Computed values

clean (111)A surface of GaAs with 2×2 reconstruction, reaction Ga(CH3)3(g) → Ga(CH3)2* + CH3* (dissociative adsorption; Ga(CH3)2 goes to the As atom and CH3 to the Ga atom) at two bonded surface atoms (bare Ga and bare As), 1.66 nm² surface cell
functional: RPBE//r2SCAN+rVV10
remark: not checked against measurements
adsorption energy of the reactant before it reacts (negative values mean binding): 0.28 eV
reaction energy from separated reactants to product: 0.02 eV

isolated slab with 6 metal-atom layers built from bulk ferroelectric Pca21 Hf0.5Zr0.5O2 in the (001) orientation, P ∥ c, Hf/Zr layer-ordered, 1×2 supercell, passivated by 2 OH⁻ on the +P face and 2 H⁺ on the −P face, 1 Mg_Hf + 1 V_O per 53 Å², dopants in the top cation layer of the +P face
functional: one-shot HSE06 on r2SCAN+rVV10 orbitals and geometries
remark: not checked against measurements; sensitive to the arrangement of H; the k-mesh can miss a band edge
surface ionization energy at the positive end of the polarization: 7.63 eV
IE of the P⁻ face: 6.32 eV
electron affinity E_vac − EC on the side with positive bound polarization charge: 2.67 eV
electron affinity χ of the negatively poled surface: 1.37 eV
calculated bandgap (counting any surface states): 4.96 eV

amorphous In2O3, reaction In-O + CH3OH → In-OCH3 + H-O of one molecule with one In-O bond, at one 2.16 Å bond picked as typical, with the attacked In bonded to 6 O, and the leaving O to 4 In at angles of 100°, 110° and 127° to the bond
functional: r2SCAN+rVV10
remark: a learned potential made the glass
calculated zone-center band gap of the bare supercell before adding the molecule: 1.18 eV

(111) face of bare nickel, ordered monolayer of the carboxylic acid C11H5F17O2 (R-COOH → RCOO* + ½ H2, R = 1H,1H,2H,2H-perfluorodecyl), areal density 2.4 nm⁻², 1-molecule supercell
functional: rev-vdW-DF2
remark: this kind of calculation missed its lab check
molecular layer thickness, taken as the vertical distance from the uncoated surface's top atom to the layer's top atom, H not counted: 11.0 angstrom

H-covered In0.5Ga0.5P(001)-2×2, band of the antisymmetric deformation of CH3 bonded to Zn (2 modes per cell) at the reacting site after the step Zn(CH3)2(g) + H* → ZnCH3* + CH4(g) (at a surface P atom; with one H on each dimer), 1.3 nm² cell
functional: PBEsol
remark: not checked against measurements; the product may have lower forms
infrared intensity per cell for polarization perpendicular to the surface: 0.1 km/mol

bare Mo(110) slab, one impact of a neutral 25 eV Ne atom, impact along the surface normal, target point offset 0.1 Å from the highest Mo, initial lateral distances 0.10 Å to top Mo and 1.47 Å to subsurface Mo (2.1 Å deep), substrate temperature 0 K, depths referenced to the highest host atom, positive inward
functional: r2SCAN molecular dynamics
remark: one trajectory, not a mean
ΔE_pot at 28.7 fs: 1.89 eV
ΔE_pot at 34.7 fs: 4.02 eV
ΔE_pot at 40.8 fs: 6.35 eV
ΔE_pot at 81.3 fs: 9.18 eV
ΔE_pot at 290.6 fs: 5.86 eV

SiH2(NHtBu)2 adsorbed on bare bixbyite Y2O3(111), coverage 0.52 × 10¹⁴ cm⁻², molecular state
functional: RPBE-D3//r2SCAN+rVV10
remark: not checked against measurements
adsorption energy (negative if bound): -2.05 eV

NH3 adsorbed at Ru(0001) with 1.9 nm⁻² of pre-adsorbed Me-amd, 1.59 nm² cell, Me-amd: N,N'-dimethylacetamidinate
functional: optB88-vdW//rev-vdW-DF2
remark: the same calculation in rev-vdW-DF2 missed its lab check on clean surfaces
adsorption energy E_ads (negative = bound): -0.96 eV

a Si dangling bond (backed by three Si) near the interface of SiO2 on Si(001), 0.7 Å into the Si from interface 2, total charge 0, reaction: Si-H → bare Si + H in a nearby bond
functional: RPBE + transition-state theory with a kT/h prefactor
remark: one path at one site in one model; the same calculation in HSE06 missed its lab check
log10 of the forward rate constant (s⁻¹) from the ZPE-corrected barrier at 125 °C: -12.9
log10 of the forward rate constant (s⁻¹) from the ZPE-corrected barrier at 400 °C: -2.1

intermediate in the aqueous cleavage of the B-O bond of B(OH)2-OSi(OH)3 (a cluster model of borosilicate glass) by H3PO4, no further explicit waters, etchant at 1 mol/L, associative path; at this point: adduct
functional: ωB97M-V/SMD//B3LYP-D4
Wiberg bond index of the B–O bond to the leaving group: 0.48
central B atomic charge (IAO): 0.92 e
leaving O atom charge (IAO): -0.74 e

hydroxylated monoclinic HfO2 (001) facet with 7.6 μ-OH groups per nm², Hf atom (in C4H12HfN2; bonded to 2 N, and to 3 O of the surface) of the adsorbed product of the step O-H* + O-Hf(NMe2)3* → (O)2Hf(NMe2)2* + HNMe2 (earlier: Hf(NMe2)4 binds at O-H and loses NMe2 as HNMe2), coverage 0.95 × 10¹⁴ cm⁻²
functional: r2SCAN on r2SCAN+rVV10 geometries
remark: the product may have lower forms
ground-state partial charge on Hf from Bader analysis: 2.47 e
Bader atomic charge q(Hf) in the core-hole final state, hole charge counted: 2.55 e
Bader electron gain ΔN of the adsorbate in response to core ionization (overestimates the transferred charge): 0.48

P-4m2 GaAlAs2 with 3.4×10²⁰ Si atoms/cm³ occupying 3.12% of the Al positions, ordered alloy supercell, periodic charge-neutral doping, pristine r2SCAN lattice constants, SOC not included
functional: LAK on r2SCAN geometries
remark: not checked against measurements
height of the Fermi level above the conduction band bottom for rigid-band doping of the pure crystal to the same free-electron density: 0.314 eV
density of states at the Fermi energy for a rigid-band model of the pristine host with equal electron density: 3.6e+21 per eV per cm³

transition state of the gas-phase oxidative addition NbHCp2 + NH3 → NbH2(NH2)Cp2, triplet pathway
functional: ωB97X-D3(BJ)
imaginary frequency magnitude: 512 1/cm
total Hirshfeld charge of the reactant 1 fragment: 0.06 e
sum of atomic spin populations over the first reactant: 1.25

a shorted capacitor of polar (Pca21) Hf0.5Zr0.5O2 (001) between W(110) electrodes, 8 cation planes thick, ordered alloy, bcc W strained to fit the film, single domain, polarization counted from cubic fluorite, with Ga in place of all the outermost cations and 1/2 O removed for each outermost cation at its top interface, polarized toward the top interface
functional: r2SCAN+rVV10
remark: not checked against measurements; an interface reacted
top-contact Schottky barrier for electrons minus that of the stoichiometric contact: -0.17 eV

beta-N4Si3, substitutional Cr on the Si site, neutral charge state, spin magnetic moment 2 μB
functional: r2SCAN + T-matrix
remark: not checked against measurements; leaves out scattering by the defect's spin or reorientation; this method makes the pure crystal's conductivity far too high
lowest resonance frequency of phonon scattering from scattering phase shifts, sharp and broad resonances alike: 5.4 THz

polar orthorhombic (Pca21) HfO2 with Lu on 6.25% of the cation sites and compensating vacancies on 1.56% of the O sites, (111) film at +2% biaxial strain, one quasi-random Hf30Lu2O63 cell, uniform polarization reversal through the tetragonal structure
functional: r2SCAN+rVV10
remark: this method missed its lab check; real films switch at far lower fields
ideal coercive field from the steepest point of the switching energy profile, forward: 10.8 MV/cm
intrinsic coercive field for backward switching, from the steepest slope of the energy path: 11.4 MV/cm